DFT results

[RPBE-D3//r2SCAN+rVV10] AsH3 on the fluorinated (111) surface of bixbyite In2O3 carrying 3.4 bridging F atoms per nm², coverage 0.56 per nm², reacted: split into AsH2 (on O) and H (on O), 1 As-H bond opened (remark: not checked against measurements; electrons probably enter the slab's conduction band, so it's sensitive to the cell and method; other products may be lower): reactive adsorption energy from the gas (negative if exothermic) = -0.77 eV
[ωB97M-V//r2SCAN+rVV10] GaMe3 adsorbed on bare β-Si3N4(10-10), coverage 0.76 per nm², reacted: split into GaCH3 (on N) and 2 × CH3 (on Si), 2 Ga-C bonds opened (remark: not checked against measurements; other products may be lower): reactive adsorption energy from the gas (negative if exothermic) = -7.45 eV
[HSE06-D3//r2SCAN+rVV10] O3 adsorbed on α-cristobalite SiO2(101) with 4.9 NH2 per nm², coverage 0.61 per nm², reacted: split into NOH2 (with NH2 from the surface, unbound) and O2 (on Si), 1 O-O bond opened (remark: not checked against measurements; the surface is metastable, as it has a lower form; other products may be lower): reactive adsorption energy from the gas (negative if exothermic) = -1.17 eV
[HSE06-D3//r2SCAN+rVV10] ClF3/m-HfO2(001) (clean surface), coverage 0.95 per nm², reacted: split into FCl (on O) and 2 × F (on Hf), 2 Cl-F bonds opened (remark: not checked against measurements; the surface is metastable, as it has a lower form): reactive adsorption energy from the gas (negative if exothermic) = -5.40 eV
[HSE06-D3//r2SCAN+rVV10] AlEt3 adsorbed on bare AlN(10-10), coverage 1.08 per nm², reacted: split into AlC4H10 (on Al and N) and C2H5 (on Al), 1 Al-C bond opened (remark: not checked against measurements; counts from the monomer, though the vapour can be largely dimers; other products may be lower): reactive adsorption energy from the gas (negative if exothermic) = -4.42 eV